α-cristobalite SiO2(101) with 4.9 single silanols per nm², surface O atom (bonded to Si, and to Hf of the adsorbate; 0.3 Å below the adsorbate-free surface's top heavy atom) beside the adsorbed product of the step O-HfCl3* + H2O → O-HfCl2(OH)* + HCl (earlier: HfCl4 binds at O-H and loses Cl as HCl), coverage 0.61 per nm² | r²SCAN ΔSCF on r²SCAN+rVV10 geometries (remark: its lab check passed, but had no case like this; the product may have lower forms) | O 1s core-level binding energy (CLBE, from the surface's pre-adsorption vacuum level, aligned to one measured peak): 537.43 eV | ΔBE(O 1s) vs. the substrate peak: -0.55 eV | initial-state component of the O 1s binding energy shift with respect to the substrate line: 0.06 eV | final-state contribution to the O 1s core-level shift relative to the substrate peak: -0.61 eV